DFT results

[PBEsol on rescaled r²SCAN geometries] TiSi [Pnma], boron trapped by the silicon vacancy, B next to 2 Si and 7 Ti (remark: not checked against measurements): binding energy of interstitial B to the vacancy (positive if they attract, without zero-point energy) = 3.64 eV, binding energy of interstitial B to the vacancy (positive if they attract, with zero-point energy from r2SCAN) = 3.68 eV